Computed values

chalcopyrite MgSnP₂, carriers: holes by a model fitted to full electron-phonon transport (PBEsol, on bands fitted to HSE06's, with spin-orbit coupling) -> optimised power factor S²σ for hole doping (directional mean, model calibrated on full matrix elements) 12 μW/(cm K²)
intermetallic Mg₂Ni₂Sn (Immm, #71), (110) surface, non-spin-polarized by r2SCAN+rVV10 -> work function 4.15 eV
ordered Hf₀.₈₇₅Zr₀.₁₂₅O₂ (I-4m2, #119) by r2SCAN+rVV10 -> incompressibility 208 GPa
(NH₄)₂HgCl₄ (Cmce, #64) by HSE06+D3 -> computed minimum direct band gap 3.15 eV, density ρ 2.78 g/cc, formation energy with respect to competing phases 16 meV atom⁻¹